Calculated properties

Within DFT-HSE06, Ba3SrPd2Ag6Ga8 (Fmm2) is found to have a calculated energy gap of 0.00 eV. ordered Ge0.5Sn0.5S0.5Te0.5 (Cm) was studied in PBE0 (remark: doubtful: the result may have an error that comes from the set-up or the analysis), where its calculated energy gap equals 1.04 eV. Within HISS, the (100) facet of ordered CdS0.25Se0.5Te0.25 (I-42m) (6.1 Å thick film) is found to have a calculated energy gap of 3.37 eV. ScSb3Se4TeS (Pm) was studied in DFT (LDA), where its calculated energy gap equals 0.23 eV.